DFT results

Calculations on a sheet of ZrSnSSe3 (Cm) (1 layer) with PBE+D3(BJ) yield an energy of cleavage of 0.37 J m-2.

Calculations on a two-dimensional (2D) nanosheet of TaSnSe<sub>4</sub> (P2/m) (2 layers) with optB88-vdW yield an energy of cleavage of 0.38 J m-2.

With r2SCAN+rVV10, we obtain for a two-dimensional (2D) nanosheet of hexagonal graphite (carbon) (2 layers) an energy of cleavage of 0.40 J m-2.

Calculations on a two-dimensional (2D) nanosheet of HfTiS<sub>2</sub>Se<sub>2</sub> (Cm) (2 layers) with PBE+D3(BJ) yield an energy of cleavage of 0.48 J m-2.

With r2SCAN+rVV10, we obtain for a two-dimensional (2D) nanosheet of tin monoxide (SnO) (Pmn2<sub>1</sub>) (4 layers) an energy of cleavage of 0.38 J m-2.

Calculations on a two-dimensional (2D) nanosheet of CuSnO<sub>2</sub> (P4mm) (2 layers) with DFT (LDA) (remark: doubtful) yield an energy of cleavage of 0.48 J m-2.

With PBE+D3(BJ), we obtain for a two-dimensional (2D) nanosheet of ordered Sb<sub>2</sub>Se<sub>1.5</sub>Te<sub>1.5</sub> (P-1) (2 layers) an energy of cleavage of 0.42 J m-2.

With PBE+D3(BJ), we obtain for a two-dimensional (2D) nanosheet of NaSbSeTe (Pmn2<sub>1</sub>) (2 layers) an energy of cleavage of 0.55 J m-2.